Relaxed structures from a DFT study of Al(CH3)3 adsorbed on Rh(111) precovered with 1.9 acac per nm²

They can include metastable forms and reference structures, such as a clean host or a free molecule. Learned potentials proposed many of the starting structures, and made any amorphous part.

A slab (AlC18H30O6Rh100), relaxed in rev-vdW-DF2 with the first 50 atoms held:
155
Lattice="13.4753 0 0 -6.7377 11.67 0 0 0 30" pbc="T T F"
Rh 0 1.556 6
Rh 2.695 1.556 6
Rh 5.39 1.556 6
Rh 8.085 1.556 6
Rh 10.78 1.556 6
Rh -1.347 3.89 6
Rh 1.348 3.89 6
Rh 4.043 3.89 6
Rh 6.738 3.89 6
Rh 9.433 3.89 6
Rh -2.695 6.224 6
Rh 0 6.224 6
Rh 2.695 6.224 6
Rh 5.39 6.224 6
Rh 8.085 6.224 6
Rh -4.043 8.558 6
Rh -1.347 8.558 6
Rh 1.348 8.558 6
Rh 4.043 8.558 6
Rh 6.738 8.558 6
Rh -5.39 10.892 6
Rh -2.695 10.892 6
Rh 0 10.892 6
Rh 2.695 10.892 6
Rh 5.39 10.892 6
Rh 1.348 0.778 8.2
Rh 4.043 0.778 8.2
Rh 6.738 0.778 8.2
Rh 9.433 0.778 8.2
Rh 12.128 0.778 8.2
Rh 0 3.112 8.2
Rh 2.695 3.112 8.2
Rh 5.39 3.112 8.2
Rh 8.085 3.112 8.2
Rh 10.78 3.112 8.2
Rh -1.347 5.446 8.2
Rh 1.348 5.446 8.2
Rh 4.043 5.446 8.2
Rh 6.738 5.446 8.2
Rh 9.433 5.446 8.2
Rh -2.695 7.78 8.2
Rh 0 7.78 8.2
Rh 2.695 7.78 8.2
Rh 5.39 7.78 8.2
Rh 8.085 7.78 8.2
Rh -4.043 10.114 8.2
Rh -1.347 10.114 8.2
Rh 1.348 10.114 8.2
Rh 4.043 10.114 8.2
Rh 6.738 10.114 8.2
Rh 2.699 0.002 10.349
Rh 0.002 4.668 10.349
Rh 1.357 6.997 10.35
Rh 6.743 6.998 10.35
Rh -5.386 9.335 10.35
Rh 2.695 9.335 10.345
Rh 0.026 0.006 10.412
Rh 5.374 0.003 10.408
Rh 10.792 0 10.359
Rh 1.336 2.33 10.379
Rh 4.046 2.343 10.367
Rh 6.731 2.315 10.367
Rh 9.456 2.322 10.382
Rh 12.127 2.326 10.367
Rh -2.697 4.681 10.382
Rh 2.722 4.658 10.385
Rh 5.394 4.668 10.36
Rh 8.084 4.654 10.354
Rh -1.358 7.005 10.369
Rh 4.062 7.025 10.428
Rh 9.423 6.972 10.409
Rh -2.697 9.328 10.353
Rh -0.027 9.323 10.384
Rh 5.397 9.347 10.355
Rh 1.358 11.653 10.384
Rh 2.681 1.593 12.496
Rh 8.096 1.558 12.515
Rh -1.339 3.911 12.506
Rh 1.348 3.913 12.52
Rh 9.433 3.877 12.511
Rh 0.022 6.212 12.503
Rh 2.687 6.225 12.524
Rh -4.061 8.55 12.54
Rh 1.318 8.531 12.509
Rh 6.738 8.587 12.493
Rh -0.01 10.885 12.518
Rh 2.626 10.863 12.55
Rh -2.702 10.951 12.545
Rh 0.007 1.57 12.594
Rh 5.412 1.565 12.591
Rh 6.759 3.877 12.552
Rh -2.716 6.213 12.602
Rh 8.047 6.22 12.594
Rh 5.386 6.311 12.561
Rh 4.007 8.594 12.608
Rh -5.36 10.889 12.597
Rh 5.411 10.884 12.559
Rh 10.78 1.556 12.704
Rh 4.055 3.905 12.708
Rh -1.357 8.553 12.701
O 6.581 5.917 14.279
O 3.54 10.044 14.268
O -3.911 10.557 14.275
C 6.38 4.561 14.503
C -3.68 9.205 14.499
C 4.618 10.891 14.506
O -0.359 1.615 14.613
O 5.163 1.849 14.602
O -2.42 6.513 14.613
C -2.22 8.92 14.648
C 10.909 0.641 14.653
C 4.925 4.247 14.658
C 11.82 1.738 14.828
C 4.413 2.914 14.817
C -1.688 7.597 14.812
H 9.918 0.756 15.115
H 4.337 5.053 15.118
H -1.642 9.74 15.097
H 2.59 1.805 15.169
H -1.661 3.879 15.161
H 0.145 6.526 15.198
H 7.813 8.724 15.216
H 8.376 4.281 15.258
H 5.76 9.281 15.353
H 7.272 2.888 15.545
C 7.347 3.984 15.514
C -4.615 8.58 15.51
C 3.139 2.666 15.587
C 11.405 2.957 15.611
H 2.48 3.545 15.596
C -0.42 7.384 15.601
H 9.059 7.504 15.601
H 0.225 8.273 15.601
C 5.561 10.343 15.554
H 6.504 10.907 15.569
H 10.314 3.05 15.685
H 7.111 4.389 16.516
H -4.455 9.066 16.492
H 5.08 10.423 16.548
H 3.409 2.405 16.626
H -1.646 2.872 16.627
H -0.698 7.14 16.642
H 8.182 6.518 17.981
H 5.012 8.624 18.521
H 7.014 5.585 18.927
C 7.808 6.343 19.007
H 8.646 5.903 19.571
C 5.27 8.505 19.588
Al 7.169 8.037 19.773
H 4.615 7.703 19.966
H 4.988 9.437 20.1
H -5.147 10.296 20.2
H -4.006 8.979 20.56
C -5.059 9.286 20.634
H -5.294 9.399 21.706

A slab (AlC18H30O6Rh100), relaxed in rev-vdW-DF2 with the first 50 atoms held:
155
Lattice="13.4753 0 0 -6.7377 11.67 0 0 0 30" pbc="T T F"
Rh 0 1.556 6
Rh 2.695 1.556 6
Rh 5.39 1.556 6
Rh 8.085 1.556 6
Rh 10.78 1.556 6
Rh -1.347 3.89 6
Rh 1.348 3.89 6
Rh 4.043 3.89 6
Rh 6.738 3.89 6
Rh 9.433 3.89 6
Rh -2.695 6.224 6
Rh 0 6.224 6
Rh 2.695 6.224 6
Rh 5.39 6.224 6
Rh 8.085 6.224 6
Rh -4.043 8.558 6
Rh -1.347 8.558 6
Rh 1.348 8.558 6
Rh 4.043 8.558 6
Rh 6.738 8.558 6
Rh -5.39 10.892 6
Rh -2.695 10.892 6
Rh 0 10.892 6
Rh 2.695 10.892 6
Rh 5.39 10.892 6
Rh 1.348 0.778 8.2
Rh 4.043 0.778 8.2
Rh 6.738 0.778 8.2
Rh 9.433 0.778 8.2
Rh 12.128 0.778 8.2
Rh 0 3.112 8.2
Rh 2.695 3.112 8.2
Rh 5.39 3.112 8.2
Rh 8.085 3.112 8.2
Rh 10.78 3.112 8.2
Rh -1.347 5.446 8.2
Rh 1.348 5.446 8.2
Rh 4.043 5.446 8.2
Rh 6.738 5.446 8.2
Rh 9.433 5.446 8.2
Rh -2.695 7.78 8.2
Rh 0 7.78 8.2
Rh 2.695 7.78 8.2
Rh 5.39 7.78 8.2
Rh 8.085 7.78 8.2
Rh -4.043 10.114 8.2
Rh -1.347 10.114 8.2
Rh 1.348 10.114 8.2
Rh 4.043 10.114 8.2
Rh 6.738 10.114 8.2
Rh 2.699 0.002 10.349
Rh 0.002 4.668 10.349
Rh 1.357 6.997 10.35
Rh 6.743 6.998 10.35
Rh -5.385 9.335 10.349
Rh 2.696 9.335 10.345
Rh 0.026 0.006 10.412
Rh 5.374 0.003 10.408
Rh 10.792 0 10.359
Rh 1.336 2.33 10.379
Rh 4.046 2.343 10.367
Rh 6.731 2.315 10.368
Rh 9.457 2.322 10.382
Rh 12.127 2.326 10.367
Rh -2.696 4.68 10.381
Rh 2.723 4.658 10.385
Rh 5.394 4.668 10.361
Rh 8.084 4.654 10.354
Rh -1.358 7.005 10.368
Rh 4.062 7.025 10.428
Rh 9.423 6.972 10.409
Rh -2.697 9.328 10.353
Rh -0.026 9.323 10.384
Rh 5.397 9.347 10.355
Rh 1.358 11.653 10.384
Rh 2.681 1.593 12.496
Rh 8.096 1.558 12.514
Rh -1.339 3.911 12.505
Rh 1.348 3.913 12.52
Rh 9.434 3.877 12.511
Rh 0.022 6.212 12.503
Rh 2.687 6.225 12.525
Rh 1.318 8.531 12.509
Rh -4.059 8.55 12.537
Rh 6.738 8.587 12.493
Rh -0.01 10.885 12.518
Rh 2.627 10.863 12.55
Rh -2.701 10.951 12.546
Rh 0.008 1.57 12.594
Rh 5.412 1.565 12.593
Rh 6.758 3.877 12.551
Rh -2.716 6.212 12.602
Rh 8.047 6.22 12.593
Rh 5.386 6.311 12.561
Rh 4.007 8.594 12.608
Rh -5.36 10.889 12.596
Rh 5.41 10.884 12.558
Rh 10.78 1.556 12.705
Rh 4.055 3.904 12.71
Rh -1.356 8.553 12.701
O 6.583 5.916 14.277
O 3.54 10.043 14.268
O -3.911 10.554 14.273
C 6.383 4.56 14.503
C -3.68 9.203 14.498
C 4.618 10.89 14.506
O -0.357 1.614 14.612
O 5.166 1.847 14.607
O -2.415 6.511 14.612
C -2.221 8.919 14.648
C 10.911 0.641 14.654
C 4.928 4.245 14.662
C 11.822 1.736 14.827
C 4.417 2.912 14.822
C -1.686 7.597 14.811
H 9.919 0.756 15.114
H 4.341 5.052 15.123
H -1.643 9.74 15.096
H 2.596 1.801 15.177
H -1.655 3.878 15.162
H 8.384 4.28 15.243
H 0.148 6.529 15.2
H 7.809 8.713 15.196
H 5.767 9.28 15.346
H 7.282 2.887 15.539
C 7.357 3.983 15.508
C -4.621 8.574 15.501
C 5.565 10.341 15.549
C 3.142 2.665 15.592
C 11.408 2.957 15.61
H 2.481 3.542 15.596
C -0.417 7.386 15.601
H 9.055 7.499 15.594
H 0.226 8.276 15.598
H 6.506 10.906 15.565
H 10.317 3.052 15.68
H 7.123 4.389 16.51
H -4.476 9.062 16.484
H 5.086 10.415 16.544
H 3.409 2.41 16.634
H -1.647 2.868 16.628
H -0.695 7.146 16.643
H 4.859 4.156 17.948
H 6.127 5.136 18.728
C 5.097 4.76 18.837
H 4.443 5.649 18.8
H 3.748 1.587 19.7
H 2.557 2.602 20.509
Al 4.833 3.784 20.525
C 3.603 2.253 20.566
H 3.689 1.645 21.479
H 6.311 5.3 22.044
C 5.762 4.353 22.158
H 6.493 3.588 22.473
H 5.064 4.468 23.003
